Calculated properties

Al7BN8 (No. 8), point defect Ti_B, an ordered alloy
functional: DFT-HSE06
distance from the Ti atom to its nearest neighbour, N (charge +1): 1.92 Å
displacement of the Ti atom from the lattice site (charge +1): 0.12 Å
distance from the Ti atom to its nearest neighbour, N (charge 0): 1.98 Å
displacement of the Ti atom from the lattice site (charge 0): 0.23 Å
distance from the Ti atom to its nearest neighbour, N (charge -1): 2.12 Å
displacement of the Ti atom from the lattice site (charge -1): 0.31 Å